Simulation summary

We ran HSE06 hybrid DFT on an O-vacancy complex with 2 N in place of 2 neighboring O, near the interface between amorphous SiO2 and the amorphous InGaZnO4 beneath it (0.3 Å into the a-SiO2 from interface 1) (remark: one site in one model; one charge is only metastable; involves a charge at which two N have bonded as N2 or its anion; the defect moves or rebonds away from this site; includes a wider rearrangement of the stack; an unsure charge correction; this method missed its lab check) and found that its ε(+3/+2) − E_VBM, a-InGaZnO4 is 2.82 eV.